Calculated properties

Formula & Symmetry & System & observed & Theory & Work function φ [eV] \\
\hline
TiCu & - & (100) film, ~8 Å thick & - & vdW-DF-cx & 3.1 \\
trigonal Ir3CuCo2Al6 (10-10) surface & P-3m1, No. 164 & slab thickness = 10.9 Å & - & PBE & 4.5 \\
tetragonal TiVO4 (100) surface & I-4m2, No. 119 & slab thickness = 5.6 Å & - & PBE & 4.7 \\
orthorhombic OsRuB4 (110) surface & Pmm2, No. 25 & slab thickness = 4.9 Å & - & vdW-DF & 5.3 \\
orthorhombic PtPdSi2 (100) surface & Pmn21, No. 31 & slab thickness = 7.1 Å & - & LDA & 5.0 \\
Cr3Te2Se & P-6m2 & (11-20) surface, 3.8 Å film & - & PBEsol & 4.3 \\
AgCu2Sn & Cmcm & (001) surface, 4.4 Å film & - & BLYP & 4.0 \\
ThSi2-type barium digermanide (110) surface & - & slab thickness = 8.4 Å & - & PBE & 2.8 \\
δ-hafnium nitride (001) surface & - & slab thickness = 20.4 Å & HfN (Fm-3m): work function 3.7 eV & AM05 & 1.9 \\
hexagonal HgSn3 (0001) surface & P63/mmc, No. 194 & slab thickness = 5.5 Å & - & r2SCAN & 4.4 \\
rhombohedral dibarium nitride (Ba2N) & R-3m, No. 166 & (11-20) surface, slab thickness = 5.9 Å & - & PBEsol & 2.1 \\
In & - & (001) film, about 13 Å thick, with Zn for the outermost In & - & PBEsol & 4.0 \\